formula; case; method; ²⁵Mg quadrupolar coupling constant C_Q [MHz]; net spin within the atom's Voronoi cell [electrons]
magnesium oxide; Mn dopant on a Mg site, charge +2, spin 3/2, about Oh symmetry, nucleus: Mg with 6 O at 2.06 to 2.13 Å, 3.0 Å from the atom with the most spin, mean of 12 alike; PBEsol on HSE06 geometries; -1.93; 0.003